Compound  Space group  Method  Result
AlO4VZn  No. 74  r²SCAN+U  rms displacement along one axis at 0 K (Zn) 0.039 Å; rms displacement along one axis at 0 K (Al) 0.043 Å; rms displacement along one axis at 0 K (V) 0.037 Å; rms displacement along one axis at 0 K (O) 0.050 Å
HfLa2Se5  No. 62  DFT (r2SCAN)  rms displacement along one axis at 0 K (La) 0.037 Å; rms displacement along one axis at 0 K (Hf) 0.033 Å; rms displacement along one axis at 0 K (Se) 0.042 Å
EuPSe3  No. 14  r²SCAN+rVV10  rms displacement along one axis at 0 K (Eu) 0.041 Å; rms displacement along one axis at 0 K (P) 0.047 Å; rms displacement along one axis at 0 K (Se) 0.046 Å
AlSe3Si  No. 162  r²SCAN+rVV10  rms displacement along one axis at 0 K (Al) 0.056 Å; rms displacement along one axis at 0 K (Si) 0.048 Å; rms displacement along one axis at 0 K (Se) 0.042 Å
sodium zinc phosphate  No. 14  DFT (r2SCAN)  rms displacement along one axis at 0 K (Na) 0.067 Å; rms displacement along one axis at 0 K (Zn) 0.045 Å; rms displacement along one axis at 0 K (P) 0.043 Å; rms displacement along one axis at 0 K (O) 0.064 Å
Ca2MnO6Ta  No. 11  r²SCAN+U  rms displacement along one axis at 0 K (Ca) 0.048 Å; rms displacement along one axis at 0 K (Mn) 0.038 Å; rms displacement along one axis at 0 K (Ta) 0.027 Å; rms displacement along one axis at 0 K (O) 0.056 Å
Ga2SeS2  Imm2  DFT (r2SCAN)  rms displacement along one axis at 0 K (Ga) 0.044 Å; rms displacement along one axis at 0 K (Se) 0.046 Å; rms displacement along one axis at 0 K (S) 0.051 Å
As2InK2Li  No. 64  r²SCAN+rVV10  rms displacement along one axis at 0 K (K) 0.064 Å; rms displacement along one axis at 0 K (Li) 0.095 Å; rms displacement along one axis at 0 K (In) 0.040 Å; rms displacement along one axis at 0 K (As) 0.045 Å
Ca6SSe5  No. 12  r²SCAN+rVV10  rms displacement along one axis at 0 K (Ca) 0.051 Å; rms displacement along one axis at 0 K (Se) 0.042 Å; rms displacement along one axis at 0 K (S) 0.053 Å
BaIn2O14P4  No. 15  DFT (r2SCAN)  rms displacement along one axis at 0 K (Ba) 0.046 Å; rms displacement along one axis at 0 K (In) 0.034 Å; rms displacement along one axis at 0 K (P) 0.041 Å; rms displacement along one axis at 0 K (O) 0.060 Å
Y3SbO7  P-1  DFT (r2SCAN)  rms displacement along one axis at 0 K (Y) 0.035 Å; rms displacement along one axis at 0 K (Sb) 0.028 Å; rms displacement along one axis at 0 K (O) 0.055 Å
hafnium carbodiimide  No. 60  DFT (r2SCAN)  rms displacement along one axis at 0 K (Hf) 0.031 Å; rms displacement along one axis at 0 K (C) 0.061 Å; rms displacement along one axis at 0 K (N) 0.067 Å
AuO6PdTe  No. 15  DFT (r2SCAN)  rms displacement along one axis at 0 K (Pd) 0.030 Å; rms displacement along one axis at 0 K (Au) 0.030 Å; rms displacement along one axis at 0 K (Te) 0.029 Å; rms displacement along one axis at 0 K (O) 0.055 Å
NdPt5  P6/mmm  DFT (r2SCAN)  rms displacement along one axis at 0 K (Nd) 0.041 Å; rms displacement along one axis at 0 K (Pt) 0.031 Å
AlTa2O6  P42/mnm  DFT (r2SCAN)  rms displacement along one axis at 0 K (Al) 0.042 Å; rms displacement along one axis at 0 K (Ta) 0.027 Å; rms displacement along one axis at 0 K (O) 0.052 Å
Li6Gd(BO3)3  P21/c  DFT (r2SCAN)  rms displacement along one axis at 0 K (Li) 0.085 Å; rms displacement along one axis at 0 K (Gd) 0.031 Å; rms displacement along one axis at 0 K (B) 0.054 Å; rms displacement along one axis at 0 K (O) 0.060 Å
AgTeO4  P21/c  DFT (r2SCAN)  rms displacement along one axis at 0 K (Ag) 0.036 Å; rms displacement along one axis at 0 K (Te) 0.028 Å; rms displacement along one axis at 0 K (O) 0.056 Å
Ba4P2S  No. 227  r²SCAN+rVV10  rms displacement along one axis at 0 K (Ba) 0.044 Å; rms displacement along one axis at 0 K (P) 0.061 Å; rms displacement along one axis at 0 K (S) 0.064 Å
As2MgO8Sn  No. 12  DFT (r2SCAN)  rms displacement along one axis at 0 K (Mg) 0.054 Å; rms displacement along one axis at 0 K (Sn) 0.032 Å; rms displacement along one axis at 0 K (As) 0.034 Å; rms displacement along one axis at 0 K (O) 0.056 Å
elpasolite AlF6K2Li  -  DFT (r2SCAN)  rms displacement along one axis at 0 K (K) 0.055 Å; rms displacement along one axis at 0 K (Li) 0.097 Å; rms displacement along one axis at 0 K (Al) 0.045 Å; rms displacement along one axis at 0 K (F) 0.062 Å
Eu2MgSi2O7  P-421m  DFT (r2SCAN)  rms displacement along one axis at 0 K (Eu) 0.036 Å; rms displacement along one axis at 0 K (Mg) 0.050 Å; rms displacement along one axis at 0 K (Si) 0.042 Å; rms displacement along one axis at 0 K (O) 0.059 Å
ZrAl3-type InPd3  -  DFT (r2SCAN)  rms displacement along one axis at 0 K (Pd) 0.037 Å; rms displacement along one axis at 0 K (In) 0.036 Å
ILi6PS5  No. 9  DFT (r2SCAN)  rms displacement along one axis at 0 K (Li) 0.102 Å; rms displacement along one axis at 0 K (P) 0.049 Å; rms displacement along one axis at 0 K (S) 0.058 Å; rms displacement along one axis at 0 K (I) 0.048 Å
Ta2NiRuSn2  I-42d  DFT (r2SCAN)  rms displacement along one axis at 0 K (Ta) 0.028 Å; rms displacement along one axis at 0 K (Ni) 0.038 Å; rms displacement along one axis at 0 K (Ru) 0.030 Å; rms displacement along one axis at 0 K (Sn) 0.032 Å
K2LiCoH6  P-3m1  DFT (r2SCAN)  rms displacement along one axis at 0 K (K) 0.066 Å; rms displacement along one axis at 0 K (Li) 0.088 Å; rms displacement along one axis at 0 K (Co) 0.048 Å; rms displacement along one axis at 0 K (H) 0.140 Å
Ba2Sb  No. 139  r²SCAN+rVV10  rms displacement along one axis at 0 K (Ba) 0.047 Å; rms displacement along one axis at 0 K (Sb) 0.044 Å
Sr5Sb3F  I4/mcm  r²SCAN+rVV10  rms displacement along one axis at 0 K (Sr) 0.047 Å; rms displacement along one axis at 0 K (Sb) 0.042 Å; rms displacement along one axis at 0 K (F) 0.064 Å
ordered Hf0.5Zr0.5O2  No. 109  DFT (r2SCAN)  rms displacement along one axis at 0 K (Hf) 0.029 Å; rms displacement along one axis at 0 K (Zr) 0.034 Å; rms displacement along one axis at 0 K (O) 0.055 Å
B2O6SrZr  No. 148  DFT (r2SCAN)  rms displacement along one axis at 0 K (Sr) 0.043 Å; rms displacement along one axis at 0 K (Zr) 0.034 Å; rms displacement along one axis at 0 K (B) 0.053 Å; rms displacement along one axis at 0 K (O) 0.060 Å
ordered Hf0.5Zr0.5N  No. 194  DFT (r2SCAN)  rms displacement along one axis at 0 K (Hf) 0.027 Å; rms displacement along one axis at 0 K (Zr) 0.030 Å; rms displacement along one axis at 0 K (N) 0.049 Å
eta-carbide-type Ni2OTi4  -  DFT (r2SCAN)  rms displacement along one axis at 0 K (Ti) 0.041 Å; rms displacement along one axis at 0 K (Ni) 0.042 Å; rms displacement along one axis at 0 K (O) 0.051 Å
TiS  P63/mmc  DFT (r2SCAN)  rms displacement along one axis at 0 K (Ti) 0.043 Å; rms displacement along one axis at 0 K (S) 0.044 Å